formula & space group & method & maximum spin magnetic moment on a single atom [μ_B] \\
\hline
CsNdHgSe3 & Cmcm, no. 63 & r²SCAN & 2.769 \\